Computed values

r2SCAN+rVV10 run on free-standing (1̄01) slab of monoclinic (P21/c) HfO₂ with 8 cation layers, with 2 × (O replaced by 2 F) on each face per 35 Å² cell (remark: not checked against measurements) finished: average bond length d_avg in cation layer 1 from the surface (mean of both sides of the slab) = 2.045 Å, average bond length d_avg in cation layer 2 from the surface (mean of both sides of the slab) = 2.115 Å, average bond length d_avg in cation layer 3 from the surface (mean of both sides of the slab) = 2.122 Å, average bond length d_avg in cation layer 4 from the surface (mean of both sides of the slab) = 2.124 Å